First-principles data

r2SCAN linear response predicts that KFeO2 (space group I-42d) has a magnon bandwidth by linear response of 172 meV, a Curie-Weiss temperature by linear response of -1422 K, a magnon speed by linear response of 52.2 km/s and a mean-field Néel temperature by linear response of 1512 K.
r2SCAN linear response gives perovskite KNiF3 (space group Pm-3m) a magnon bandwidth by linear response of 112 meV, a Curie-Weiss temperature by linear response of -414 K and a magnon speed by linear response of 39.2 km/s. Experiment gives it a Curie-Weiss temperature of -851 K (fit above 650 K).